Calculated properties

* diamond cubic Si (Fd-3m), Al on Si's site next to Au on Si's site, net spin 1 μB at charge +1 and 2 μB at charge 0: DD-r2SCAN (remark: the spin is unsure; from an extrapolated curve; such barriers missed their lab check, and real ones can be far lower) classical barrier for hole capture at charge state 0 (configuration-coordinate diagram) 0.08 eV
* alpha-Ge, substitutional Si complexed with substitutional N (Si_Ge–N_Ge), net spin 1 μB at charge 0 and 0 μB at charge -1: DD-r2SCAN (remark: the carrier changes its orbital on the way; from an extrapolated curve; such barriers missed their lab check, and real ones can be far lower) classical barrier for electron capture at charge state 0 (configuration-coordinate diagram) 0.04 eV, classical barrier for hole capture at charge state -1 (configuration-coordinate diagram) 0.00 eV
* baddeleyite (ZrO2), Li incorporated on the Zr sublattice (Li_Zr), net spin 1 μB at charge 0 and 0 μB at charge -1: HISS (remark: the host also self-traps holes; from an extrapolated curve; such barriers missed their lab check, and real ones can be far lower) classical barrier for hole capture at charge state -1 (configuration-coordinate diagram) 0.03 eV
* β-Si3N4, interstitial Fe atom (Fe_i), net spin 3 μB at charge -1 and 2 μB at charge -2, in a metastable form at charge -2: DFT-r2SCAN (remark: such barriers missed their lab check, and real ones can be far lower) classical barrier for electron capture at charge state -1 (configuration-coordinate diagram) 0.01 eV, ΔE_b for e⁻ capture (Marcus), initial charge state -1 0.00 eV
* α-Al2O3 (R-3c, No. 167), S incorporated on the O sublattice (S_O), net spin 0 μB at charge +4 and 1 μB at charge +3: DFT-HSE06 (remark: it has rearranged away from the named sites; one charge is never the lowest (negative U); an unsure charge correction; the carrier changes its orbital on the way; from an extrapolated curve; such barriers missed their lab check, and real ones can be far lower) classical barrier for electron capture at charge state +4 (configuration-coordinate diagram) 0.68 eV
* 4H-SiC, Si-site vacancy complexed with F incorporated on the C sublattice (V_Si–F_C), on the hexagonal site of C and the quasi-cubic site of Si, net spin 1 μB at charge 0 and 0 μB at charge -1: HISS (remark: from an extrapolated curve; such barriers missed their lab check, and real ones can be far lower) classical barrier for hole capture at charge state -1 (configuration-coordinate diagram) 2.46 eV
* zinc-blende GaP, W incorporated on the Ga sublattice (W_Ga), net spin 2 μB at charge +1 and 1 μB at charge 0: DFT-r2SCAN (remark: such barriers missed their lab check, and real ones can be far lower) classical barrier for hole capture at charge state 0 (configuration-coordinate diagram) 1.83 eV, Marcus activation energy for hole capture by the defect in charge state 0 1.67 eV
* monoclinic HfO2, O-site vacancy (V_O), on the O site with 3 Hf neighbours at a mean 2.08 Å, net spin 0 μB at charge +2 and 1 μB at charge +1: DD-r2SCAN (remark: from an extrapolated curve; such barriers missed their lab check, and real ones can be far lower) classical barrier for electron capture at charge state +2 (configuration-coordinate diagram) 0.35 eV
* wurtzite AlN (P63mc), Zr on Al's site, net spin 1 μB at charge 0 and 2 μB at charge -1: DFT-HSE06 (remark: such barriers missed their lab check, and real ones can be far lower) classical barrier for electron capture at charge state 0 (configuration-coordinate diagram) 0.04 eV, ΔE_b for e⁻ capture (Marcus), initial charge state 0 0.04 eV
* ordered Hf0.5Zr0.5O2 (Pc, No. 7), Mg incorporated on the Hf sublattice (Mg_Hf), net spin 1 μB at charge -1 and 0 μB at charge -2: DFT-HSE06 (remark: one charge is never the lowest (negative U); the host also self-traps holes; from an extrapolated curve; such barriers missed their lab check, and real ones can be far lower) classical barrier for hole capture at charge state -2 (configuration-coordinate diagram) 0.00 eV, Marcus activation energy for hole capture by the defect in charge state -2 0.01 eV
* wurtzite GaN (P63mc, No. 186), Ga-site vacancy complexed with Sn incorporated on the Ga sublattice (V_Ga–Sn_Ga), net spin 2 μB at charge 0 and 1 μB at charge -1: DD-r2SCAN (remark: from an extrapolated curve; such barriers missed their lab check, and real ones can be far lower) classical barrier for electron capture at charge state 0 (configuration-coordinate diagram) 0.60 eV, classical barrier for hole capture at charge state -1 (configuration-coordinate diagram) 0.68 eV
* InGaZnO4 (P2/m), Rh on Ga's site, with its cations ordered, net spin 1 μB at charge +1 and 2 μB at charge 0: DD-r2SCAN (remark: such barriers missed their lab check, and real ones can be far lower) classical barrier for electron capture at charge state +1 (configuration-coordinate diagram) 0.16 eV, ΔE_b for e⁻ capture (Marcus), initial charge state +1 0.20 eV, Marcus activation energy for hole capture by the defect in charge state 0 0.08 eV